Li₂AlNbO₄ (space group P6₃/mmc) | TASK | calculated energy difference ΔE_g between the smallest direct and fundamental band gaps in TASK 0.00 eV
V₆O₇ (space group Fm3̄m) | r²SCAN | calculated density 5.64 g/cm^3 | energy of cohesion 6.05 eV per atom | N(E_F) 0.24 per eV per atom
NiS2 (space group Fd-3m) | r2SCAN+rVV10, Reuss's bound at 300 K | Reuss bulk modulus K_R at room temperature (r2SCAN) 63.8 GPa [experiment: NiS2 (vaesite, Pa-3): bulk modulus = 109 GPa (isothermal, linear P-V fit to 4 GPa, static compression)]
Fe₃Ir (space group Fm3̄m) | r²SCAN | calculated bandgap 0.00 eV
2H-niobium ditelluride (space group P6₃/mmc) | r2SCAN+rVV10 | modulus of rigidity 22 GPa | Young's modulus E 53 GPa
InAl3Sb4 (space group P-43m), temperature: 300 | r2SCAN+rVV10 | κ_L,c(300 K) from DFT (r2SCAN) + phonon BTE 20.92 W/(m·K)
Cs₄Fe₃AuAl₃H₁₈ (space group P2/m) | HSE | calculated smallest direct gap 2.74 eV | calculated band gap including spin-orbit coupling 2.71 eV
CdZnSb₄ (space group P4₁), temperature: 600, bands: hse06, carriers: electrons, doping: 19 | phonons at Γ and the response to a field (r2SCAN) | total (electronic + ionic) dielectric constant passed to AMSET 13.8 | effective POP energy 15 meV
BaSnGe (space group P2₁/c) | r²SCAN | volume 33.9 Å³/atom
Ta₄MoReN₄ (space group Cmmm), (0 1 0) surface plane | r²SCAN | WF 2.64 eV
δ-lanthanum metaborate | r²SCAN | calculated smallest direct gap 5.03 eV
TaNbO2I4 (space group P1) | G0W0 with spin-orbit coupling | calculated bandgap 1.70 eV
zinc germanium phosphide (space group P4̄m2), temperature: 300, grain: 20 | Boltzmann equation in PET-MAD, on a structure that the potential relaxed and DFT didn't | direction-averaged κ_L for 20 nm grains at room temperature from the phonon BTE with an MLIP 6.00 W/(m·K)
SiO(SeO₃) (space group Pnma), gap: G0W0 | the Bethe-Salpeter equation (on r2SCAN's bands) | E_b^BSE (lowest singlet exciton) 2.187 eV | first bright exciton energy above S_1 81 meV | splitting between the lowest singlet and the first non-dark singlet 81 meV | total oscillator strength per unit volume of the lowest-energy bright exciton 0.76 per nm³ | oscillator strength f of the lowest-energy bright exciton, maximized over light polarization 2.3 per nm³ | singlet–triplet exchange splitting of the lowest exciton 774.4 meV
CaPdSi₃ (space group I4mm), (1 0 0) surface plane | GGA-PBEsol | WF 4.02 eV
AgCuIn2Te4 (space group I-4), temperature: 300 | Boltzmann equation in PET-MAD, on a structure that the potential relaxed and DFT didn't | coherence fraction κ_C/κ_L at room temperature (MLIP, BTE) 2.26 % | Γ_4ph/Γ_total of heat-carrying modes (300 K, BTE, ML potential) 18.8 % | MFP below which phonons contribute 50% of κ_lat at room temperature (ML potential, BTE) 116.5 nm | κ_L along a at room temperature (MLIP, BTE) 3.56 W/(m·K) | κ_ph,b (300 K, MLIP + BTE) 3.56 W/(m·K) | lattice thermal conductivity along the c axis at room temperature (BTE, MLIP) 3.42 W/(m·K)